Al3SbAs2 (space group #156), -3% biaxial strain in the (0001) plane by DFT (PBE) (remark: without LO-TO splitting) → ω_max(Γ) 373 cm-1
In6TeSSe4 (space group #8), -3.6% biaxial strain in the (001) plane by optB88-vdW → calculated E_gap 0.99 eV